When FeAs$_2$ (iron diarsenide) (space group Pnnm) is calculated with PET-OMAD-S (machine-learned potential), the bulk modulus is 142 GPa.

We ran GGA-PBEsol on LiF (lithium fluoride) (space group Fm$\bar{3}$m) (at 10 GPa) and found that its bulk modulus is 115 GPa. As measured, LiF (Fm-3m) at ambient pressure has a bulk modulus of 66.7 GPa (length change).

When sphalerite (zinc monosulfide) (-0.75% uniaxial strain along [111]) is calculated with GGA-PBEsol, the bulk modulus is 81 GPa. When unstrained ZnS (sphalerite, F-43m) is measured, the bulk modulus is 76.9 GPa.

When 3R-InCuO$_2$ is calculated with GGA-PBEsol, the bulk modulus is 137 GPa.

When InAl2As2Sb (space group I-4m2) is calculated with PET-OMAD-S+D3(BJ) (machine-learned potential), the bulk modulus is 61 GPa.

When ordered Hg$_{0.5}$Zn$_{0.5}$S (space group R3m) is calculated with GGA-PBEsol, the bulk modulus is 67 GPa.

We ran PET-OMat-S (machine-learned potential) on W2RhAl5 (space group P4/mmm) and found that its bulk modulus is 158 GPa.

We ran GGA-PBEsol on W$_2$BSi (space group P$\bar{6}$m2) and found that its bulk modulus is 269 GPa.

We ran PET-OMAD-S (machine-learned potential) on NbRuSi (space group F-43m) and found that its bulk modulus is 188 GPa.

We ran PET-OMAD-S (machine-learned potential) on wurtzite CdS (space group P63mc) (at 1.5 GPa) and found that its bulk modulus is 67 GPa. Experiment gives CdS (P63mc) at ambient pressure a bulk modulus of 59 GPa.

When CsCl-type HfRu is calculated with GGA-PBE, the bulk modulus is 198 GPa.

When SiTaC$_2$ (space group R$\bar{3}$m) is calculated with GGA-PBEsol, the bulk modulus is 293 GPa.

When L10 TiGa (space group P4/mmm) is calculated with GGA-PBEsol, the bulk modulus is 128 GPa.

We ran GGA-PBEsol on rock-salt baria and found that its bulk modulus is 78 GPa. In the lab, BaO (Fm-3m) shows a bulk modulus of 68.5 GPa.

We ran PET-OMAD-S (machine-learned potential) on MgLi$_2$In (space group Fm$\bar{3}$m) and found that its bulk modulus is 32 GPa.

We ran PET-OMat-S (machine-learned potential) on HfTiC (space group R3m) and found that its bulk modulus is 135 GPa.

We ran PET-OMat-S (machine-learned potential) on VZr$_2$N$_3$ (space group P$\bar{3}$m1) and found that its bulk modulus is 235 GPa.

We ran GGA-PBEsol on half-Heusler LuPdSb and found that its bulk modulus is 104 GPa.

When rutile GeO2 (space group P42/mnm) is calculated with PET-OMAD-S (machine-learned potential), the bulk modulus is 228 GPa. Measurements on GeO2 (P42/mnm) find a bulk modulus of 265 GPa (rutile).

We ran GGA-PBEsol on half-Heusler LuNiSb and found that its bulk modulus is 107 GPa.

When c-boron nitride is calculated with GGA-PBEsol, the bulk modulus is 387 GPa. In experiments on it, the bulk modulus is 369 GPa (cubic).

When In$_2$AlP$_2$As (space group I$\bar{4}$m2) is calculated with PET-OMAD-S (machine-learned potential), the bulk modulus is 66 GPa.

When hcp Li (space group P63/mmc) is calculated with GGA-PBEsol, the bulk modulus is 14 GPa. In the lab, Li (phase not stated) shows a bulk modulus of 12.17 GPa (150 K, average of several measurements).

We ran GGA-PBEsol on carbon dioxide phase V and found that its bulk modulus is 146 GPa. As measured, it has a bulk modulus of 114 GPa (V (partially collapsed β-cristobalite), EOS fit to data up to 120 GPa, XRD equation of state).